First-principles data

Within hybrid DFT (HSE06), a (001) film of Mg2Pd2Ga3 (about 12 Å thick (on the ordered crystal's own axes), with In for the outermost Ga) is found to have a calculated band gap of 0.00 eV.
Within DFT (PBEsol), the (100) surface of TeSe5 (space group C2) (15.8 Å film) is found to have a calculated band gap of 0.34 eV.
A 2D form of monoclinic TaSn₄S₅Se₅ (space group Cm) (1 layer) was studied in r²SCAN+D3(BJ), where its calculated band gap equals 0.00 eV.
The (100) surface of ZrNbGa (space group I4/mmm) (3.8 Å film) was studied in hybrid DFT (HSE06), where its calculated band gap equals 0.00 eV.
tetragonal Ti₄CrGe₃ (space group I4/mcm) was studied in HSE12s, where its calculated band gap equals 0.00 eV.
Within hybrid DFT (HSE06), the (101̄0) hexagonal LaCoZn surface (space group P6̄2m) (12.1 Å film) is found to have a calculated band gap of 0.00 eV.
Within HSE06+D3(BJ), HfZrTi2Te8 (space group C2/m) is found to have a calculated band gap of 0.00 eV.
orthorhombic Ti₂Ta₂CoRu₃Al₈ (space group Fmm2) was studied in DFT (r2SCAN), where its calculated band gap equals 0.00 eV.
Within hybrid DFT (HSE06), the (010) monoclinic Zr₂Pt₂Ga surface (space group C2/c) (8.4 Å film) is found to have a calculated band gap of 0.00 eV.
the (001) tetragonal MgZrSn surface (space group P4/nmm) (7.8 Å film) was studied in DFT (r2SCAN), where its calculated band gap equals 0.00 eV.
Cr3OsS4 (space group P-1) was studied in HISS, where its calculated band gap equals 0.00 eV.
monoclinic ordered In₀.₆Ga₀.₄P (space group Cm) was studied in DFT (PBEsol), where its calculated band gap equals 0.56 eV.
A film with its surfaces parallel to the (100) planes of Rb₂PBr₅ (about 12 Å thick (on the ordered crystal's own axes), with Cl for the outermost Br) was studied in hybrid DFT (HSE06), where its calculated band gap equals 3.07 eV.
monoclinic Ta₃NbRu₅Co (space group Cm) was studied in DFT (r2SCAN), where its calculated band gap equals 0.00 eV.
the (010) monoclinic Li₂Ba₂ThS₅ surface (space group C2/m) (8.4 Å film) was studied in hybrid DFT (HSE06), where its calculated band gap equals 3.14 eV.
U2N3 (space group P-3m1) was studied in hybrid DFT (HSE06), where its calculated band gap equals 0.00 eV.